Computed values

ωB97M-V/SMD//B3LYP-D4 with 12 explicit outer waters plus a DLPNO-CCSD(T) correction found without them predicts that the ligand exchange [Hf(OH)$_{4}$(H$_{2}$O)$_{2}$] + Br⁻ + H⁺ ⇌ [HfBr(OH)$_{3}$(H$_{2}$O)$_{2}$] + H$_{2}$O in water (remark: not checked against measurements, and ωB97M-V/SMD's mean absolute error on binding constants is 1.8 log units; a species may have a lower form) has a log10 of the equilibrium constant at 25 °C of 1.8. ωB97M-V/SMD//B3LYP-D4 with 12 explicit outer waters gives the aqueous ligand substitution [NbOF$_{3}$(H$_{2}$O)$_{2}$] + HF → [NbF$_{4}$(OH)(H$_{2}$O)] + H$_{2}$O (remark: not checked against measurements, and ωB97M-V/SMD's mean absolute error on binding constants is 1.8 log units; a species often fell apart among outer waters) a log10 of the equilibrium constant at 25 °C of -0.6 and a standard Gibbs energy of reaction at 25 °C of 3.2 kJ/mol. ωB97M-V/SMD//B3LYP-D4 with 12 explicit outer waters predicts that [Hf(OH)$_{2}$(H$_{2}$O)$_{6}$]²⁺ + C$_{6}$H$_{6}$O$_{2}$ = [Hf(C$_{6}$H$_{5}$O$_{2}$)(OH)(H$_{2}$O)$_{5}$]²⁺ + 2 H$_{2}$O (aqueous) (ligand, in any protonation state: catecholate) (remark: not checked against measurements, and ωB97M-V/SMD's mean absolute error on binding constants is 1.8 log units) has a log10 of the equilibrium constant at 25 °C of 3.5 and a standard Gibbs energy of reaction at 25 °C of -19.7 kJ/mol. PBE0-D3(BJ)/SMD//B3LYP-D4 with no outer waters gives [Hf(OH)$_{4}$(H$_{2}$O)$_{2}$](aq) + C$_{6}$H$_{6}$O$_{2}$ ⇌ [Hf(C$_{6}$H$_{4}$O$_{2}$)(OH)$_{2}$(H$_{2}$O)$_{2}$](aq) + 2 H$_{2}$O (ligand, in any protonation state: catecholate) (remark: not checked against measurements, and ωB97M-V/SMD's mean absolute error on binding constants is 8.1 log units) a log10 of the equilibrium constant at 25 °C of 6.1. r²SCAN-D4/SMD//B3LYP-D4 with no outer waters gives the aqueous equilibrium [TiO(H2O)5]²⁺ + C6H8O7 ⇌ [Ti(C6H7O7)(OH)(H2O)3]²⁺ + 2 H2O (ligand, in any protonation state: citrate) (remark: not checked against measurements, and ωB97M-V/SMD's mean absolute error on binding constants is 8.1 log units) a log10 of the equilibrium constant at 25 °C of 2.7. ωB97M-V/SMD//B3LYP-D4 with 12 explicit outer waters predicts that the reaction [Sn(OH)$_{4}$(H$_{2}$O)$_{2}$] + NO$_{3}$⁻ + H⁺ ⇌ [Sn(NO$_{3}$)(OH)$_{3}$(H$_{2}$O)$_{2}$] + H$_{2}$O in aqueous solution (ligand, in any protonation state: nitrate) (remark: not checked against measurements, and ωB97M-V/SMD's mean absolute error on binding constants is 1.8 log units) has a log10 of the equilibrium constant at 25 °C of 1.5 and a standard Gibbs energy of reaction at 25 °C of -8.4 kJ/mol. r²SCAN-D4/SMD//B3LYP-D4 with 12 explicit outer waters predicts that [TaO(OH)$_{3}$(H$_{2}$O)$_{2}$](aq) + C$_{7}$H$_{5}$NO$_{4}$ ⇌ [Ta(C$_{7}$H$_{3}$NO$_{4}$)(OH)$_{3}$(H$_{2}$O)](aq) + 2 H$_{2}$O (ligand, in any protonation state: dipicolinate) (remark: not checked against measurements, and ωB97M-V/SMD's mean absolute error on binding constants is 1.8 log units) has a log10 of the equilibrium constant at 25 °C of 13.3. ωB97M-V/SMD//B3LYP-D4 with no outer waters predicts that the aqueous ligand substitution [MoO$_{2}$F$_{2}$(H$_{2}$O)$_{2}$] + HF → [MoOF$_{3}$(OH)(H$_{2}$O)] + H$_{2}$O (remark: not checked against measurements, and ωB97M-V/SMD's mean absolute error on binding constants is 8.1 log units) has a log10 of the equilibrium constant at 25 °C of -3.0 and a standard Gibbs energy of reaction at 25 °C of 17.0 kJ/mol. PBE0-D3(BJ)/SMD//B3LYP-D4 with no outer waters gives the aqueous equilibrium [TaO(OH)4(H2O)]⁻ + HF ⇌ [TaF(OH)5]⁻ + H2O (remark: not checked against measurements, and ωB97M-V/SMD's mean absolute error on binding constants is 8.1 log units) a log10 of the equilibrium constant at 25 °C of 11.4. r²SCAN-D4/SMD//B3LYP-D4 with 12 explicit outer waters gives the aqueous equilibrium [Hf(OH)4(H2O)2] + NO3⁻ + H⁺ ⇌ [Hf(NO3)(OH)3(H2O)3] (ligand, in any protonation state: nitrate) (remark: not checked against measurements, and ωB97M-V/SMD's mean absolute error on binding constants is 1.8 log units) a log10 of the equilibrium constant at 25 °C of 3.3. DLPNO-CCSD(T)/CBS//B3LYP-D4 plus ωB97M-V/SMD solvation with no outer waters and a literature proton hydration energy gives the ligand exchange [As(OH)$_{3}$] + Cl⁻ + H⁺ ⇌ [AsCl(OH)$_{2}$] + H$_{2}$O in water (remark: not checked against measurements, and ωB97M-V/SMD's mean absolute error on binding constants is 8.1 log units) a log10 of the equilibrium constant at 25 °C of 4.9. ωB97M-V/C-PCM//B3LYP-D4 with no outer waters gives the aqueous ligand substitution [Sb(OH)$_{3}$] + C$_{6}$H$_{6}$O$_{2}$ → [Sb(C$_{6}$H$_{4}$O$_{2}$)(OH)(H$_{2}$O)] + H$_{2}$O (ligand, in any protonation state: catecholate) (remark: not checked against measurements, and ωB97M-V/SMD's mean absolute error on binding constants is 8.1 log units) a log10 of the equilibrium constant at 25 °C of 2.0. LC-ωPBE-D3(BJ)/SMD//B3LYP-D4 with no outer waters and a literature proton hydration energy predicts that [VO$_{2}$Cl(OH)]⁻(aq) + Cl⁻(aq) + H⁺(aq) ⇌ [VO$_{2}$Cl$_{2}$]⁻(aq) + H$_{2}$O (remark: not checked against measurements, and ωB97M-V/SMD's mean absolute error on binding constants is 8.1 log units) has a log10 of the equilibrium constant at 25 °C of 7.8. r²SCAN-D4/SMD//B3LYP-D4 with no outer waters predicts that the substitution step from [Si(C$_{2}$O$_{4}$)(OH)$_{3}$]⁻ to [Si(C$_{2}$O$_{4}$)$_{2}$(OH)(H$_{2}$O)]⁻ in water (C$_{2}$H$_{2}$O$_{4}$ consumed, H$_{2}$O released) (ligand, in any protonation state: oxalate) (remark: not checked against measurements, and ωB97M-V/SMD's mean absolute error on binding constants is 8.1 log units) has a log10 of the equilibrium constant at 25 °C of 3.2. PBE0-D3(BJ)/SMD//B3LYP-D4 with no outer waters predicts that the aqueous speciation reaction [NbO(OH)₃(H₂O)₂] + HF = [NbOF(OH)₂(H₂O)₂] + H₂O (remark: not checked against measurements, and ωB97M-V/SMD's mean absolute error on binding constants is 8.1 log units) has a log10 of the equilibrium constant at 25 °C of 9.5. PBE0-D3(BJ)/SMD//B3LYP-D4 with no outer waters predicts that the substitution step from [AsO$_{2}$(OH)$_{2}$]⁻ to [As(C$_{4}$H$_{3}$O$_{6}$)(OH)$_{3}$]⁻ in water (C$_{4}$H$_{6}$O$_{6}$ consumed, H$_{2}$O released) (ligand, in any protonation state: L-tartrate) (remark: not checked against measurements, and ωB97M-V/SMD's mean absolute error on binding constants is 8.1 log units) has a log10 of the equilibrium constant at 25 °C of 3.9.